{"compound": "PtLiZn", "space_group": "I4mm", "method": "DFT (LDA)", "mean density of states in a window of roughly ±0.2 eV centred on E_F [states/eV per atom]": 0.267, "average Fermi velocity [10⁵ m/s]": 6.990}
{"compound": "CuAlCOCl₄", "space_group": "P1̄, triclinic", "system": "-1% uniaxial strain along [100]", "method": "PET-OMat-S+D3(BJ) (machine-learned potential)", "remark": "without LO-TO splitting", "maximum zone-center phonon frequency (no LO-TO splitting) [cm⁻¹]": 2123}
{"compound": "La₂AuZn", "space_group": "Pm, monoclinic", "method": "DFT-r2SCAN", "mean density of states in a window of roughly ±0.2 eV centred on E_F [states/eV per atom]": 1.018, "average Fermi velocity [10⁵ m/s]": 2.758, "ħω_p (directional average) [eV]": 3.287, "mean ρ_0 × λ over crystal directions [10⁻¹⁶ Ω m²]": 15.24}
{"compound": "Rh₄TiAl₅", "space_group": "P4/mmm, tetragonal", "method": "DFT (LDA)", "remark": "doubtful: it includes the strain energy of another functional's geometry", "formation energy per atom [eV/atom]": -0.96}
{"compound": "LiRhF₄", "space_group": "Cmmm, orthorhombic", "method": "DFT-PBEsol", "V/N [Å³/atom]": 11.4}
{"compound": "TiCoAl2", "space_group": "P4/mmm", "method": "DFT (LDA)", "frequency of the lowest Γ-point optical mode (negative values denote imaginary frequencies) [cm⁻¹]": 145.7}
{"compound": "HgCd₃SeTe₃", "space_group": "P3m1, trigonal", "method": "DFT (LDA)", "remark": "without LO-TO splitting", "maximum zone-center phonon frequency (no LO-TO splitting) [cm⁻¹]": 189}
{"compound": "Au3Cu", "space_group": "Pm-3m", "method": "EAM (force field)", "remark": "without LO-TO splitting", "maximum zone-center phonon frequency (no LO-TO splitting) [cm⁻¹]": 155}
{"compound": "BaCrNiAs₂", "space_group": "I4̄m2, tetragonal", "system": "+2.4% biaxial strain in the (100) plane", "method": "DFT-PBEsol", "V/N [Å³/atom]": 20.5}
{"compound": "ZnPbP₂", "space_group": "I4̄2d, tetragonal", "method": "rMS-RPBEl", "V/N [Å³/atom]": 24.4}
{"compound": "NbAu₄", "space_group": "I4/m, tetragonal", "method": "vdW-DF2", "mean density of states in a window of roughly ±0.4 eV centred on E_F [states/eV per atom]": 0.899}
{"compound": "SnSi₂Ge₃", "space_group": "Cm, monoclinic", "system": "+1% biaxial strain in the (001) plane", "method": "DFT-r2SCAN", "computed smallest valence-to-conduction band gap at the same k-point [eV]": 0.858}
{"compound": "Ta₃VGa₄", "space_group": "Cm, monoclinic", "method": "DFT-HSE06", "remark": "doubtful: the cell and its end members may not have kept one structure", "energy of mixing ΔE_mix (reference states: TaGa and VGa, both in space group Cmcm) [meV per atom]": 42.32}
{"compound": "Cu3In2", "space_group": "P-3m1", "method": "DFT-PBEsol", "frequency of the lowest Γ-point optical mode (negative values denote imaginary frequencies) [cm⁻¹]": 82.74, "phonon-induced electrical resistivity parallel to the basal plane at room temperature [μΩ cm]": 6.173, "c-axis electron-phonon resistivity at room temperature [μΩ cm]": 7.552, "λ_e-ph": 0.277, "conduction-electron mean free path at room temperature [nm]": 18.64}
{"compound": "Na₂Ca₂AsP", "space_group": "P4̄m2, tetragonal", "method": "r²SCANh", "computed E_g [eV]": 2.49}
{"compound": "Ca₂PtAuP₂", "space_group": "P6̄m2, hexagonal", "system": "+4.5% biaxial strain in the (001) plane, other dimensions held", "method": "DFT-PBEsol", "remark": "without LO-TO splitting", "maximum zone-center phonon frequency (no LO-TO splitting) [cm⁻¹]": 270}